DFT results

At the optB88-vdW level, CuPt (Pmma) shows an electronic density of states near the Fermi level (within about 0.4 eV) of 0.984 states/eV per atom.
At the SevenNet-l3i5 (machine-learned potential) level, MnSn6 (Cmcm) (at 1 GPa) shows a mean atomic volume of 24.9 Å³ per atom.